| crystal | symmetry | method | DOS within ~0.2 eV of EF [states/eV per atom] |
|---|---|---|---|
| Ni₂LaBaAs₂ | P-3m1, no. 164 | AM05 | 0.593 |